Calculated properties

calcite-type nickel(II) carbonate by AM05 => lattice parameter along the a axis 4.577 Å, lattice parameter c 14.603 Å; vs lab value: a = 4.612, c = 14.735 Å (calcite type)